First-principles data

crystal & space group & system & theory & remark & result \\
\hline
molybdenum disilicide & I4/mmm & off-center substitutional H at the Mo site & LAK + defect scattering theory & not checked against measurements; only the initial slope, as a whole at.% may add far less & average residual resistivity per at.% over crystal directions, dilute limit 64.4 μΩ cm per at.% \\
initially bare wurtzite ZnO(10-10) slab with 3.0 adsorbed HBr per nm² & - & 1.34 nm² cell & HSE06//r2SCAN+rVV10 & - & energy of the highest occupied electronic state in the slab's upper half, with the vacuum level at zero -7.54 eV; conduction band edge of the slab's upper half on the absolute (vacuum) scale -4.60 eV \\
added lanthanum atom in sp²-hybridized amorphous BN & - & charge +1, mean over cells & PBEsol on r2SCAN geometries & not checked against measurements; the glass is a bond-switching model; a lower path may be missing & Em (10 Å, from lowest-energy site) 3.44 eV \\
Si(100)-p(2×2) (clean, buckled dimers) & - & F atom (bonded to Si of the surface; one of 2 alike) of reacted octafluorocyclobutane (split into C4F6 (with no bond to the surface) and 2 × F (on Si)), coverage 0.85 per nm² & r2SCAN ΔSCF on r2SCAN+rVV10 geometries & its lab check passed, but had no case like this; other products may be lower & fluorine 1s ionisation energy referred to the adsorbate-free surface's vacuum level after calibration against a single measured line 690.44 eV \\
gaseous InI2 & - & name: indium diiodide & CCSD(T)//ωB97X-D3(BJ) & not checked against measurements; probably a little low, as the bonds to iodine come out too short & VEA 2.63 eV; negative-ion vertical detachment energy 3.49 eV \\
Sb_3 on low-temperature (α) cristobalite SiO2(101), 4.9 F·nm⁻² & - & unreacted with the surface & r2SCAN+rVV10 & this method missed its lab check & energy of the heaped or upright form less the flat-lying form 0.03 eV \\
gaseous CrH2 & - & name: chromium dihydride & ωB97M-V//ωB97X-D3(BJ) & not checked against measurements; spin-contaminated & ionisation energy (vertical) 8.74 eV \\
AlHBr2 adsorbed on Al/Sc-terminated Al3Sc(111) & - & - & optB88-vdW//rev-vdW-DF2 & the same calculation in rev-vdW-DF2 missed its lab check on binding energies; some starts fell apart, so it may be short-lived & ΔG_ads (harmonic approximation, 200 °C, 10 Pa) -0.67 eV; ΔG_ads (harmonic approximation, 300 °C, 10 Pa) -0.42 eV; ΔG_ads (harmonic approximation, 400 °C, 10 Pa) -0.18 eV \\
polar orthorhombic HfO2 (space group Pca2₁) & - & (111) film at -1% biaxial strain, lowest unconstrained path found for polarization reversal in 32 formula units & DFT-LDA & not checked against measurements & polarization switching barrier 41.7 meV per formula unit \\
gaseous WClBr & - & name: bromochlorotungsten & CCSD(T)//ωB97X-D3(BJ) & not checked against measurements; a ground state's spin is unsure & ionisation energy (vertical) 8.11 eV; AIE 7.91 eV; VEA 1.86 eV \\
decomposition of surface-bound MoO2Br2 to surface-bound MoOBr2 and O on Mo(110) with 14.3 coadsorbed Zn atoms per nm² & - & 1.12 nm² cell & rev-vdW-DF2 & this method missed its lab check on clean surfaces' barriers; DFT didn't follow the whole path & activation barrier relative to the adsorbed reactant 1.18 eV; Ea,app (from the gas-phase reactant) -0.14 eV; change in apparent activation energy relative to the clean surface, both measured from the gas phase 4.94 eV \\
aluminum antimonide & F-43m & substitutional Zn impurity at the Al site, charge -1, no free-carrier scattering, 1e20 defects/cm³ & PBEsol (partly with r2SCAN force constants) + T-matrix and Boltzmann transport & the same calculation in r2SCAN missed its lab check on dopants that give free carriers; the defect's scattering is probably a little low & average phonon-defect scattering rate at 0.5 THz 0.014 ns⁻¹; average phonon-defect scattering rate at 1 THz 0.53 ns⁻¹; average phonon-defect scattering rate at 1.5 THz 24 ns⁻¹; average phonon-defect scattering rate at 2 THz 22 ns⁻¹; average phonon-defect scattering rate at 3 THz 6.0 ns⁻¹ \\
process CFCl(g) + e⁻ → CCl(g) + F⁺(g) + 2e⁻ & - & - & ωB97M-V//ωB97X-D3(BJ) & - & minimum energy thermochemically required for the reaction at 0 K 22.45 eV \\
reaction Al(N(CH3)2)2* → Al(N(CH3)2)* + N(CH3)2* on Al-terminated Al3Ta(110) & - & - & rev-vdW-DF2 & - & breaking Al-N bond distance at the TS 3.03 Å; TS imaginary mode frequency with a frozen slab (absolute value) 186 cm^-1; Q_ads^TS (Bader, net) -1.02 e; zero-point energy contribution to the forward activation barrier -0.05 eV \\
Ar + V system (two neutral atoms in free space) & - & lowest electronic state found, relative to the separate atoms & scalar-relativistic MP2 & not checked against measurements & V(r = 0.2 Å) 7988.6 eV; V(r = 0.25 Å) 5100.0 eV; V(r = 0.3 Å) 3350.2 eV; V(r = 0.35 Å) 2290.9 eV; V(r = 0.4 Å) 1616.2 eV; V(r = 0.45 Å) 1169.5 eV \\
process ZnCl(NSi2H6)(g) + e⁻ → Zn(NSi2H6)(g) + Cl⁺(g) + 2e⁻ & - & - & ωB97M-V//ωB97X-D3(BJ) & not checked against measurements & minimum energy thermochemically required for the reaction at 0 K 17.52 eV \\
reaction RuCl4* + AlH2* → AlH2Cl* + RuCl3* on the Al-terminated RuAl(100) surface & - & - & rev-vdW-DF2 & this method puts whole depositions too far uphill; a bond is so stretched that an adsorbate may be little more than its pieces & energy of reaction with all species adsorbed separately -0.42 eV \\
anatase (titanium dioxide) & - & Cu at an interstitial site & r2SCAN with HSE06 band edges & a further charge may be stable; a lower state may be missing & most positive stable charge 3 e; q_min (lowest stable charge state) 0.00 e \\
Si3Ge (P-4m2) with a substitutional C concentration of 7.5×10²⁰/cm³ (6.25% of Ge lattice sites) & - & ordered alloy, periodic array of neutral dopants, at the undoped r2SCAN lattice, no spin-orbit coupling & LAK on r2SCAN geometries & not checked against measurements & number of free carriers each dopant contributes to the host bands 0.00 \\
β-Si3N4(0001) with surface densities of 6.0 nm⁻² for NH2 and 6.0 nm⁻² for NH & - & band of the bend of NH bonded to two Si (the higher in wavenumber of 2 such; 2 modes per cell) at the reacting site before the step N-H* + MoF6 → N-MoF5* + HF, 1.5 nm² cell & GGA-PBEsol & not checked against measurements; rough, from few k-points & IIR per cell (in-plane, x + y) 430 km/mol \\
V_N near the Al2O3/Al0.25Ga0.75N(0001) interface & - & 1.5 Å into the Al0.25Ga0.75N from interface 1, the Ga face, (0001), of Al0.25Ga0.75N against Al2O3, at a site bonded to 1 Al + 3 Ga & HISS & one site in one model; the defect moves or rebonds away from this site; not converged with the cell's size; the same calculation in HSE06 missed its lab check & effective correlation energy U (negative for negative-U behavior), charge state +2 -0.07 eV; effective correlation energy U (negative for negative-U behavior), charge state +1 2.72 eV \\
SiHF3/Ir(111) adsorption system & - & - & RPBE//rev-vdW-DF2 & the same calculation in rev-vdW-DF2 missed its lab check & E_ads (negative if bound) 0.15 eV; E_form (ref. HF(g), SiH4(g), H2(g)) -3.37 eV \\
gas-phase dissociative electron attachment e⁻ + TaMeCl2 → TaCl2 + CH3⁻ & - & - & r2SCAN-D4//ωB97X-D3(BJ) & not checked against measurements; a ground state's spin is unsure & minimum energy thermochemically required for the reaction at 0 K 3.06 eV \\
Nb + Xe system (two neutral atoms in free space) & - & lowest electronic state found & scalar-relativistic r2SCAN & - & splitting between the two lowest-energy electron configurations found (R = 1.3 Å) 0.02 eV; splitting between the two lowest-energy electron configurations found (R = 1.4 Å) 0.12 eV; splitting between the two lowest-energy electron configurations found (R = 1.5 Å) 0.04 eV; splitting between the two lowest-energy electron configurations found (R = 1.6 Å) 0.15 eV; splitting between the two lowest-energy electron configurations found (R = 1.8 Å) 0.51 eV; splitting between the two lowest-energy electron configurations found (R = 2 Å) 0.63 eV \\